First-principles data

[rev-vdW-DF2] one fluorine atom replacing a host atom 5.2 Å beneath the (100) face of ferromagnetic nickel: height of F above the clean surface's top atoms = -4.94 Å, displacement of F from the lattice site = 0.46 Å, distance from F to the nearest Ni = 2.16 Å, Bader charge of F = -0.70 e, change in the slab's magnetic moment = -0.1 μB, largest displacement of a host atom = 0.07 Å
[rev-vdW-DF2] subsurface F_i at the Ni-terminated δ-Ni2Si(100) surface, lattice axes b < a < c, F coverage 5.7 nm⁻² (3 atoms per cell), most weakly bound adatom in its most stable site between 2.15 and 4.3 Å deep, other adatoms remaining on the surface (remark: metastable, as a structure with a displaced host atom lies over 1 eV lower): height of F above the clean surface's top atoms = -3.99 Å, distance from F to the nearest Si = 1.77 Å, distance from F to the nearest Ni = 2.05 Å, distance from F to the nearest other F of the layer = 6.40 Å, Bader charge of F = -0.88 e